Computed values

1. Ir8Rh2Co [C2/m]: r²SCAN+rVV10 calculated energy gap 0.00 eV
2. MgTi2Pt2 [P4/mbm], (100) surface plane, 11.3 Å slab: HSE12s calculated energy gap 0.00 eV
3. BaIrRhB2 [I-4m2]: MS-B86bl calculated energy gap 0.00 eV
4. TaRh2, thin (001)-oriented layer, ~12 Å thick, outermost Rh replaced by Co: HSE calculated energy gap 0.00 eV
5. K2LiRhH6 [Fm-3m]: GGA-PBEsol calculated energy gap 2.38 eV
6. TaNbSn [I4mm], (110) surface, 12.4 Å film: HSE calculated energy gap 0.00 eV
7. lithium zinc phosphate [I-4], (100) surface plane, 7.1 Å slab: HSE calculated energy gap 5.64 eV
8. Co2PtNi8 [C2/m], (001) surface, 10.7 Å film: HSE calculated energy gap 0.00 eV
9. ScBiSb2S6 [Cm]: GW (G₀W₀@HSE06) calculated energy gap 1.49 eV
10. Zn2OS [I-42d], (110) surface plane, 5.2 Å slab: HSE12 calculated energy gap 3.52 eV; vs experimental value: ZnO0.5S0.5 (alloy): band gap = 2.6 eV (films by pulsed laser deposition and ALD)
11. Pd2AuBi [Fm-3m], (110) surface plane, 7.0 Å slab: HISS calculated energy gap 0.00 eV
12. Au2Cu8Si [C2/m]: HSE calculated energy gap 0.00 eV
13. RbAlSbH [R3m], (11-20) surface plane, 17.5 Å slab: HSE calculated energy gap 1.87 eV
14. InAlSeS [Cm]: LDA calculated energy gap 0.00 eV
15. V4Pt5Au [P4/mmm], (110) surface plane, 3.8 Å slab: r²SCAN+SOC calculated energy gap 0.00 eV
16. InSn [P-6m2], (11-20) surface plane, 19.4 Å slab: r²SCAN calculated energy gap 0.00 eV; vs experimental value: bulk InSn (phase not stated): band gap = 0 eV (a metal, no gap)
17. Ni4Au2CuAgPb8 [C2/m]: GGA-PBEsol calculated energy gap 0.00 eV
18. MoPtNi2 [I4/mmm], (100) surface plane, 3.7 Å slab: LDA calculated energy gap 0.00 eV
19. InSbSe [Pm], sheet, 1 layer: r²SCAN+rVV10 calculated energy gap 1.75 eV
20. Ba2SrCa [F-43m], (110) surface plane, 9.9 Å slab: r²SCAN+SOC calculated energy gap 0.00 eV
21. LaCrAs2 [R-3m], (11-20) surface plane, 4.0 Å slab: HSE calculated energy gap 0.00 eV
22. Y4Ru3Ni, (100) film, about 7 Å thick ({110} on the underlying cubic axes): HSE calculated energy gap 0.00 eV
23. BaYPt2 [P4/mmm], (110) surface plane, 5.0 Å slab: HSE12 calculated energy gap 0.00 eV
24. Ge4Se7O [P1]: GW (G₀W₀@r²SCAN) calculated energy gap 2.58 eV
25. Cr2WMoN4 [P-6m2]: HSE calculated energy gap 0.00 eV
26. Rb4Cd4O2Se3S [P1]: GGA-PBEsol calculated energy gap 1.36 eV
27. CuBiO3, thin (001)-oriented layer, film thickness ~13 Å, plane indexed on the ordered lattice, P replacing the outermost Bi atoms: HSE calculated energy gap 0.98 eV
28. La2ScTiO6 [P21/c], (010) surface plane, 11.3 Å slab: HSEsol calculated energy gap 1.98 eV
29. Ti3VC3 [Cmcm], (001) surface plane, 4.3 Å slab: HSE calculated energy gap 0.00 eV
30. Sr3CaZn2 [P4/mmm], (110) surface plane, 8.2 Å slab: HSE12s calculated energy gap 0.00 eV
31. Ca2Mg6Y [P6/mmm], (10-10) surface, 7.9 Å film: r²SCAN calculated energy gap 0.00 eV
32. BaYAgSSe2 [Cmcm]: HSE calculated energy gap 2.21 eV